Simulation summary

[DFT-PBEsol] cubic CuNiRhZn(110) surface in F-43m, no. 216, 6.1-Å-thick slab: theoretical band-gap energy = 0.0 eV
[hybrid DFT (HSE06)] rhombohedral LuNaO2 in R-3m, no. 166: theoretical band-gap energy = 5.5 eV
[hybrid DFT (HSE06)] monoclinic FeRhS4 in P21/c, no. 14: theoretical band-gap energy = 0.0 eV
[hybrid DFT (HSE06)] La2ZnIrO6 in P21/c, (010) surface, 8.6 Å film: theoretical band-gap energy = 1.6 eV
[hybrid DFT (HSE06)] orthorhombic PRbS3(110) surface in Immm, no. 71, 10.7-Å-thick slab: theoretical band-gap energy = 3.1 eV
[DFT-PBEsol] tetragonal CrV8(101) surface in I4/mmm, no. 139, 8.4-Å-thick slab: theoretical band-gap energy = 0.0 eV
[hybrid DFT (HSE06)] ZnTe in F-43m: theoretical band-gap energy = 2.2 eV; vs experiment: band gap = 2.25 eV (cubic, 300 K)
[r²SCAN+SOC] monoclinic Si3TaTi2 in P2/m, no. 10: theoretical band-gap energy = 0.0 eV